Simulation summary

BF2* dissociation to BF* + F* at the (321) surface of molybdenum / RPBE//rev-vdW-DF2 / intrinsic activation energy of the surface step, from the adsorbed reactant: 0.15 eV
CH3N(CH2)NH2* dissociation to CH3N(CH)NH2* + H* at the (0001) surface of ruthenium / optB88-vdW//rev-vdW-DF2 (remark: the same calculation in rev-vdW-DF2 missed its lab check) / intrinsic activation energy of the surface step, from the adsorbed reactant: 0.57 eV